Computed values

## amorphous SiO₂ with 4.1 OH per 100 Å² of surface, reaction O-H* + RuO4 → O-RuO3(OH)* at a full inhibitor layer of CF3COOH (bound by CF3COOH + OH* → C2O2F3* + H2O; 3.4 per nm²), less one molecule per cell,, 1.45 nm² supercell, gas pressure 10 Pa
transition-state theory on ωB97M-V//r²SCAN+rVV10 results
remark: not checked against measurements; one patch of a glass that a learned potential made; the slab has a lower form; with estimated vibrations
kB T² d ln k/dT for the reaction from the adsorbed state at 250 °C: 1.32 eV
log k (base 10, k in s⁻¹) for the surface reaction from the adsorbed state at 250 °C: -1.6
log10 of the site-normalized forward reaction rate in s⁻¹ at 250 °C, treating the reaction as irreversible: -9.1